compound, space group, case, method, remark, result
NdCrB4, Pbam, -, r2SCAN+rVV10, -, bulk modulus 195 GPa
RhNbO4, I41md, -, r2SCAN meta-GGA, -, formation energy -2.07 eV/atom
Rb2LiYF6(111) surface, Fm-3m, -, "DD-RSH-CAM, as a correction to r2SCAN", about 1.4 eV more on a face of like energy, ionisation energy by DD-RSH-CAM 11.57 eV; electron affinity by DD-RSH-CAM -1.83 eV
half-Heusler TiPdSn(110) surface, -, slab: large, "BEEF-vdW, on RPBE's structures", -, adsorption energy of CO by BEEF-vdW -1.57 eV
Tb2Pd5Ge2(001) surface, C2/m, -, r2SCAN meta-GGA, -, surface energy 1.34 J/m2
Sc8N5, R-3m, (0001) surface, r2SCAN+rVV10, -, work function 4.37 eV
T′-La2PdO4(103) surface, -, -, r2SCAN meta-GGA, "on (103), next to Pd", barrier to splitting adsorbed H2 in r2SCAN 0.28 eV
Ti3Se, Cmcm, -, r2SCAN meta-GGA, -, density 5.67 g/cm³; energy above competing phases 3 meV/atom; cohesive energy 4.85 eV/atom; states at Fermi level 0.66 per eV per atom
ordered MgGe0.5Si0.5N2(032) surface, Pc, -, r2SCAN meta-GGA, may be polar, surface energy 2.19 J/m2
ordered Mg0.5Zn0.5GeP2(101) surface, I-4, -, r2SCAN meta-GGA, -, surface energy 0.85 J/m2
Ti3CuN, Cmcm, v_{N}^0 defect, r2SCAN meta-GGA, -, change of the net moment by a vacancy 0.00 μB
Fe11Ru5, P4/mmm, -, r2SCAN meta-GGA, -, energy of the cheapest swap of two unlike atoms -0.03 eV